{"compound": "β-Ga2O3", "space_group": "C2/m", "system": "C at the O position adjacent to Cl at the O position, charge 0, spin 1/2, on the O site with 3 Ga at a mean 1.91 Å and the O site with 4 Ga at a mean 2.01 Å, about Cs symmetry, nucleus: Ga with 5 O at 1.91 to 2.09 Å and 1 C at 2.19 Å, 2.19 Å from the atom with the most spin", "method": "PBEsol on HSE06 geometries", "remark": "this charge is never the stable one", "nuclear quadrupole coupling constant (NQCC) of gallium-69 [MHz]": 11.0, "Voronoi spin population of the atom [electrons]": 0.081}
{"compound": "hexagonal GaN", "system": "interstitial W, charge +1, spin 1/2, about Cs symmetry, nucleus: Ga with 4 N at 1.93 to 1.96 Å, 4.01 Å from the atom with the most spin, mean of 2 alike", "method": "PBEsol on HSE06 geometries", "remark": "the sign means little, as η is near 1", "nuclear quadrupole coupling constant (NQCC) of gallium-69 [MHz]": 9.20}